Simulation summary

## CdHgSTe (R3m), (11-20) surface, 4.4 Å film
PET-OMat-S (machine-learned potential) results
surface energy γ: 0.09 J m-2